First-principles data

[DFT-r2SCAN] Mn₂Ru₄GaGe (R-3m): elastic stiffness constant C11 = 423 GPa, elastic stiffness constant C12 = 144 GPa, elastic stiffness constant C13 = 128 GPa, elastic stiffness constant C33 = 439 GPa, elastic stiffness constant C44 = 118 GPa, elastic stiffness constant C14 = -25.0 GPa
[DFT-r2SCAN] Ba₂Ca₃Ag₂ (C2/m): elastic stiffness constant C44 = 13.2 GPa, elastic stiffness constant C55 = 8.4 GPa, elastic stiffness constant C66 = 11.9 GPa, elastic stiffness constant C15 = 1.5 GPa, elastic stiffness constant C25 = -0.6 GPa, elastic stiffness constant C35 = -1.0 GPa